Simulation summary

Crystal, Symmetry, Functional, Shear elastic modulus [GPa], Tensile modulus [GPa]
YLa5O6Te3, "Imm2, #44", r2SCAN+rVV10, 38, 98
Bi8SiF6, "P1, #1", r²SCAN, 5, 14
WCs2O2Cl2F2, "Imm2, #44", r²SCAN, 6, 15
IrSbAs, "P2_1/c, #14", r2SCAN+rVV10, 99, 245
AuTlS, "P4_2/nmc, #137", r²SCAN, 5, 13
GeSi4C5, "Imm2, #44", r²SCAN, 194, 450
SnHfRb2Cs6O8, "Pc, #7", r²SCAN, 11, 28
AlSn2Ge2TaO12, "Cmm2, #35", r²SCAN, 121, 310
CaGd2ThAs4, P2/m, r2SCAN+rVV10, 50, 124
Pd3Hf4Se, "Amm2, #38", r²SCAN, 45, 122
TiLaN2, "Pmmn, #59", r²SCAN, 86, 221
B1 YTe, -, r²SCAN, 26, 69